First-principles data

pristine am-InGaZnO$_{4}$ surface, N atom (bonded to 2 H and N, and to Zn of the surface; donating an H bond to O; one of 2 alike) of intact adsorbed N2H4, surface concentration Γ = 0.86 nm⁻² by PBEsol ΔSCF on r2SCAN+rVV10 geometries (remark: not checked against measurements; one small patch, and a learned potential made the glass) -> ΔE$_{B}$(N 1s) relative to N coordinated by 2 H and one N in N$_{2}$H$_{4}$ gas 1.49 eV
α-cristobalite SiO2(101) with 4.9 Si-H per nm², band of the bend of SiH bonded to three O (mixed with the motion of the slab's own bonds; 16 modes per cell), computational cell 1.6 nm² in area by GGA-PBEsol (remark: not checked against measurements) -> infrared band strength per cell for out-of-plane polarisation 48 km/mol